First-principles data

compound & case & method & remark & result \\
\hline
InGaZnO$_4$ (amorphous, 6.9 surface OH per nm²) & In atom (bonded to 3 Cl, and to 2 O of the surface) of intact adsorbed InCl3, areal coverage of 0.86 per square nanometer & r2SCAN ΔSCF on r2SCAN+rVV10 geometries & its lab check passed, but had no case like this; one small patch, and a learned potential made the glass; the surface is metastable, as it has a lower form; partly dissociated, with a bond stretched by over 18%; a bond of the surface opens & core-level In 3d5/2 binding-energy shift (relative to the substrate's own line) 1.34 eV; initial-state part of the In 3d5/2 shift (relative to the substrate's own line) 1.05 eV; final-state (screening) part of the In 3d5/2 shift (relative to the substrate's own line) 0.29 eV \\
(101) face of alpha-cristobalite SiO$_2$ carrying 4.9 hydroxyls per square nanometre as single silanols & C atom (in a molecule with no bond to the surface; bonded to 3 H and C) of intact adsorbed HexSH, areal coverage of 0.61 per square nanometer & r2SCAN on r2SCAN+rVV10 geometries & - & Bader charge of C (ground state) -0.03 e; Bader charge of C (with the core hole, counting its charge) -1.09 e; adsorbate's gain of Bader electrons with the core hole (which overstates the charge transfer) 0.04 \\